Computed values

PBE+D4 gives ordered HgSe₀.₅Te₀.₅ (R3m, no. 160) (lattice fixed to that of Cd₂SeTe) a lowest zone-centre optic mode frequency (negative when imaginary) of 11.64 cm^-1.

DFT-PBEsol gives Heusler ZrCu₂Al (Fm3̄m, no. 225) a lowest zone-centre optic mode frequency (negative when imaginary) of 134.7 cm^-1.

MACE-MPA-0 (machine-learned potential) predicts that SnGe₄Si (P3m1, no. 156) (biaxially strained by -2.25% in the (112̄0) plane, cell otherwise fixed) has a lowest zone-centre optic mode frequency (negative when imaginary) of 50.40 cm^-1.

DFT-PBEsol predicts that double perovskite cesium silver indium bromide has a lowest zone-centre optic mode frequency (negative when imaginary) of 12.11 cm^-1.

MACE-MPA-0 (machine-learned potential) predicts that Mg4SeTe3 (P-4m2) (+1.5% biaxial strain in the (100) plane, other dimensions held) has a lowest zone-centre optic mode frequency (negative when imaginary) of 43.67 cm^-1.

DFT-r2SCAN gives Cs₂YAgF₆ (Fm3̄m, no. 225) (+4.5% (110) biaxial strain) a lowest zone-centre optic mode frequency (negative when imaginary) of 21.83 cm^-1, a one-third of the trace of the high-frequency dielectric tensor of 2.352 and a polarization-averaged long-wavelength refractive index of 1.534.

DFT-PBEsol gives MgSiO3 (R3c) (-0.8% uniaxial strain along [1-100]) a lowest zone-centre optic mode frequency (negative when imaginary) of 270.9 cm^-1.

DFT-PBE gives an atomically thin sheet of copper(I) iodide a lowest zone-centre optic mode frequency (negative when imaginary) of 24.94 cm^-1.